First-principles data

Ag2ZnSiTe2Se2 in C2 by r²SCAN+rVV10 → magnetization M 0.00 μ_B/atom
ScInS3 in No. 109 by r2SCAN meta-GGA → magnetization M 0.00 μ_B/atom
NiV15Si8O56 in No. 146 by HSEsol (remark: the magnetic order is undecided) → magnetization M 0.06 μ_B/atom
Hg3Te2S in Cc by r²SCAN+rVV10 → magnetization M 0.00 μ_B/atom